Simulation summary

| compound | functional | energy per unit interface area [J m⁻²] |
|---|---|---|
| La deposited on InGaP₂ (110) | r2SCAN | -3.36 |